monoclinic CaYAgS3 (#11) by DFT (LDA) => calculated smallest direct gap 0.945 eV
beta-B2O3 by HISS => calculated smallest direct gap 11.99 eV
cubic NbSeI(001) slab (#216), thickness t = 10.7 Å by DFT-PBEsol => calculated smallest direct gap 0.287 eV
orthorhombic BaPb4Se5(010) slab (#71), thickness t = 12.4 Å by DFT-PBEsol => calculated smallest direct gap 1.025 eV